First-principles data

| crystal | space group | functional | formation energy [eV/atom] |
|---|---|---|---|
| TlGe$_{2}$Sb | I$\bar{4}$2d, tetragonal | r2SCAN | 0.2 |